Calculated properties

[r2SCAN+rVV10] (310) ordered In0.75Ga0.25Sb surface (#215): surface energy = 0.72 J/m²
[r2SCAN] Ga3Al4SbAs6 (R3), (10-11) surface: surface energy = 0.83 J/m²
[r2SCAN] (001) intermetallic LiTa5Os4 surface (#12): surface energy = 2.55 J/m²
[r2SCAN] (001) intermetallic YZrNi2 surface (#11), ISPIN = 1: surface energy = 1.37 J/m²
[r2SCAN+rVV10] (0001) CaRhOHTe2 surface (#156): surface energy = 0.74 J/m²
[r2SCAN] Pd4Pb (I4/m), (121) surface: surface energy = 1.13 J/m²
[r2SCAN] T-YTaO4 (I41/a), (114) surface: surface energy = 1.17 J/m²
[r2SCAN] barium aluminum germanide (BaAlGe) (#187), (0001)-oriented surface: surface energy = 0.81 J/m²
[r2SCAN] calcium magnesium zirconium nitride (CaMg2Zr3N6) (#164), (01-13)-oriented surface: surface energy = 1.40 J/m²
[r2SCAN+rVV10] cobalt zinc gallium germanide (Co2ZnGa4Ge) (#3), (11-1)-oriented surface, ISPIN = 1: surface energy = 1.27 J/m²
[PBEsol] strontium yttrium gallium sulfide (SrY9Ga2S8) (#10), (301)-oriented surface: surface energy = 0.71 J/m²
[r2SCAN] titanium tantalum oxide (Ti3TaO2) (#187), (20-23)-oriented surface: surface energy = 2.03 J/m²
[r2SCAN] titanium cobalt aluminum silicide (Ti2CoAl2Si) (#63), (010)-oriented surface: surface energy = 1.84 J/m²
[r2SCAN] (101) intermetallic SrCoGa6 surface (#123), ISPIN = 1: surface energy = 0.97 J/m²
[r2SCAN+rVV10] (111) BiBaTlTeO6 surface (#216) (remark: perhaps lowered by a distortion): surface energy = 0.84 J/m²
[r2SCAN+rVV10] (11-20) ordered MgTe0.2Se0.8 surface (#160): surface energy = 0.74 J/m²
[r2SCAN+rVV10] calcium iridium carbide (Ca3IrC4) (#12), (111)-oriented surface: surface energy = 0.84 J/m²
[r2SCAN+rVV10] calcium carbide (Ca2C3) (#12), (010)-oriented surface: surface energy = 0.85 J/m²
[r2SCAN] (11-20) intermetallic Sr2Pd2Au15 surface (#166): surface energy = 0.91 J/m²
[r2SCAN] (12-32) intermetallic Nb5WOs2 surface (#152): surface energy = 3.07 J/m²
[r2SCAN] magnesium beryllium sulfide (MgBe2S3) (#9), (010)-oriented surface: surface energy = 0.65 J/m²
[r2SCAN] magnesium vanadium oxide (Mg17V6O32) (#166), (01-12)-oriented surface: surface energy = 1.27 J/m²
[r2SCAN] Nb3GaSi5 (P3121), (21-30) surface: surface energy = 2.18 J/m²
[r2SCAN] (001) Hf2SiAs3 surface (#115): surface energy = 0.86 J/m²
[r2SCAN] vanadium nitride (VN) (#194), (10-12)-oriented surface: surface energy = 2.65 J/m²
[r2SCAN] (11-20) BAsO3 surface (#161): surface energy = 0.30 J/m²
[r2SCAN] (100) intermetallic ZrNi4Sn surface (#216): surface energy = 1.77 J/m²
[r2SCAN+rVV10] (001) Pa2ThKO3N3 surface (#12): surface energy = 0.47 J/m²
[r2SCAN] CoPt (Cmcm), (021) surface: surface energy = 1.89 J/m²
[r2SCAN] (10-10) intermetallic LaPt4Hg surface (#186): surface energy = 1.30 J/m²
[r2SCAN] scandium tin telluride (Sc2SnTe) (#129), (001)-oriented surface: surface energy = 0.31 J/m²
[r2SCAN] chalcopyrite CuGaSe2 (I-42d), (102) surface: surface energy = 0.48 J/m²